| Crystal | Symmetry | System | Functional | Result |
|---|---|---|---|---|
| Al$_4$PdNi$_7$ | Pm | - | r2SCAN | density ρ 7.425 g/cm^3; average nearest-neighbor distance ⟨d$_{NN}$⟩ 2.407 Å; length of lattice vector a 5.018 Å; lattice parameter b 3.772 Å; unit-cell edge length c 7.388 Å; lattice parameter β (conventional cell) 90.50 ° |
| ZnSrGe$_2$O$_6$ | R$\bar{3}$ | - | HSE06 | density ρ 4.957 g/cm^3; average nearest-neighbor distance ⟨d$_{NN}$⟩ 1.957 Å; length of lattice vector a 5.042 Å; unit-cell edge length c 18.00 Å; avg. NN distance at the Ge site (3 neighbors) 1.868 Å |
| C$_{40}$H$_{60}$N$_2$O$_6$ | P$\bar{1}$ | - | rVV10 | lowest q = 0 optical phonon frequency ν$_{opt}$ (minus sign if imaginary) 42.81 cm-1 |
| AgCs$_3$H$_4$ | Imm2 | - | PET-OMat-S (machine-learned potential) | atomic volume 26.6 Å³/atom |
| Sr2SeI2 | R-3m | - | LDA | atomic volume 35.7 Å³/atom |
| RuSr$_2$LiO$_6$ | I4/m | - | r2SCAN | formation energy -2.08 eV atom⁻¹ |
| Li$_4$K$_2$SbAs | Pmm2 | biaxial ε$_∥$ = +1.5%, (001) plane | DD-r2SCANH | onset energy of strong light absorption (abs. coeff. 10/μm) 3.044 eV; reflectance (589 nm) 20.08 %; refractive index n (λ = 589 nm) 2.623; k (589 nm) 0.049; refractive index n (λ = 193 nm) 1.043; k (193 nm) 1.866 |
| Al$_6$Ir$_3$Co$_3$Ta$_4$ | C2 | - | MS-B86bl | net magnetization 0.31 μB per atom |
| LaPdInGa2 | Imm2 | +4.5% biaxial strain in the (100) plane | vdW-DF-C09 | calculated VBM–CBM gap 0.00 eV |
| RuB | P-6m2 | +1.6% uniaxial strain along [11-20] | TPSS | calculated VBM–CBM gap 0.00 eV |
| Pb$_2$Au$_2$LaCa | P$\bar{3}$m1 | - | HSE06 | calculated VBM–CBM gap 0.00 eV |
| In$_4$Hg$_3$CdLa$_4$Mg$_4$ | P$\bar{4}$3m | constrained to the Mg$_4$La$_4$Zn$_3$CdIn$_4$ lattice | r2SCAN | ν$_H$ 0.384; longitudinal acoustic velocity (polycrystalline average) 3.385 km s⁻¹; transverse acoustic velocity v$_T$ in polycrystalline form 1.470 km s⁻¹; Debye temperature Θ$_D$ from the average sound velocity 169.3 K |